Calculated properties

| formula | symmetry | theory | remark | enthalpy of mixing ΔH_mix from the P4mm end members WMoO6 and ReMoO6 [meV/atom] |
|---|---|---|---|---|
| ReWMo2O12 | I4mm | PBE | doubtful: it includes the strain energy of another functional's geometry | 2.540 |